Computed values

crystal; case; method; remark; Al-I bond length within the adsorbate [Å]
Al(CH3CH(CH2)CH3)2I adsorbed on the Al-terminated Al3Ta(110) surface; -; rev-vdW-DF2; some starts fell apart, so it may be short-lived; 2.88
Al(acac)I adsorbed on Al/Ni-terminated NiAl(110); acac: acetylacetonate; rev-vdW-DF2; some starts fell apart, so it may be short-lived; 2.63
Al(C2H5)2I adsorbed on Al-terminated γ-TiAl(110); -; rev-vdW-DF2; some starts fell apart, so it may be short-lived; 2.96
Al(CH3CH(CH3)O)I adsorbed on Al-terminated Al3Ti(110); -; rev-vdW-DF2; -; 2.57